With DFT-HSE06, we obtain for a Mo substitutional on Si in β-carborundum (3C polytype, charge +1, spin 1/2, about D2d symmetry, nucleus: C with 3 Si at 1.89 to 1.91 Å and 1 Mo at 1.98 Å, 1.98 Å from the atom with the most spin, mean of 4 alike) a smallest-magnitude principal value of the ¹³C hyperfine tensor of -10.8 MHz, an A(¹³C) principal value (second largest in magnitude) of -15.0 MHz, a largest-magnitude principal component of the carbon-13 HFC tensor of -17.7 MHz and a core contribution to A$_{iso}$(¹³C) of 1.48 MHz.